Compound; Space group; Method; Result
monoclinic TlCuTiTe3; P2_1/m; r2SCAN+rVV10; "hole mass (along b) 0.23 m_e; hole mass (at 7° from the normal to the ab plane) 1.1 m_e; hole mass (at 7° from a) 2.9 m_e"
Sr2FeO3Cl; P4/nmm; r2SCAN+U; "mean Bader basin volume (Sr) 16.5 Å³; mean Bader basin volume (Fe) 8.1 Å³; mean Bader basin volume (O) 14.1 Å³; mean Bader basin volume (Cl) 27.7 Å³"
AuZn2; Cmcm; r²SCAN; "unscreened plasma energy of free electrons 8.41 eV; least unscreened plasma energy over polarisations 7.93 eV; lowest plasmon 12.50 eV; plasmonic quality −ε1/ε2 at 633 nm 0.70; sunlight absorbed by an opaque piece 23 %; daylight through a 10 nm film 23 %"
tetragonal Hf3Mo2Ag; P4/mmm; r²SCAN; "colour CIELAB (L*) 72; colour CIELAB (a*) 6; colour CIELAB (b*) -2; colour CIELAB (C*) 6"